With r2SCAN+rVV10, we obtain for SnGe3Te4 (100) (Pmmm, No. 47) (terminated by half a layer of Ge2Te2 over SnGeTe2) a mean of the two principal surface stresses (tension positive) of 0.0 N/m.
With r2SCAN, we obtain for Ba3Sc2O5F2 (001) (I4/mmm, No. 139) (terminated by F over Ba) a mean of the two principal surface stresses (tension positive) of 0.7 N/m.
With r2SCAN, we obtain for HfCoSi (001) (Pnma, No. 62) (terminated by Hf over Si) a mean of the two principal surface stresses (tension positive) of 1.2 N/m.
Calculations on the (001) surface of pre-perovskite PbTiO3 (I4/m) (ending in PbTiO3 over PbTiO3) with r2SCAN yield a mean of the two principal surface stresses (tension positive) of 0.3 N/m.
With r2SCAN+rVV10, we obtain for the (001) surface of Rb2MoS4 (Pnma) (ending in Rb over 2 S) a mean of the two principal surface stresses (tension positive) of 0.1 N/m.
With r2SCAN, we obtain for the (100) surface of V6Ni16Si7 (Fm-3m) (ending in half a plane of Si over V) a mean of the two principal surface stresses (tension positive) of 1.9 N/m.
Calculations on TiMnAl2 (102) (P4/mmm, No. 123) (terminated by TiMnAl2 over TiMnAl2) with r2SCAN yield a mean of the two principal surface stresses (tension positive) of 0.4 N/m.
Calculations on the (10-10) surface of C14 TiZn2 (P63/mmc) (ending in Ti2Zn over 2 Zn) with r2SCAN yield a mean of the two principal surface stresses (tension positive) of 1.3 N/m.